Computed values

A surface Ru atom (bonded to O and 9 Ru, and to In of the adsorbate; 1.2 Å below the adsorbate-free surface's top heavy atom; one of 3 alike) beside reacted InMe3 (split into CH3In (on Ru) and 2 × CH3 (on Ru)) on O-precovered Ru(0001) (0.25 ML, hcp sites, 2×2) (θ = 0.99 nm⁻²) was studied in r²SCAN+rVV10 (remark: other products may be lower), where its Ru-O bond distance equals 2.02 angstrom, its Ru-Ru bond length (min) equals 2.59 angstrom, its longest Ru–Ru bond equals 2.82 angstrom and its Ru(surface)-In(adsorbate) bond distance equals 2.76 angstrom.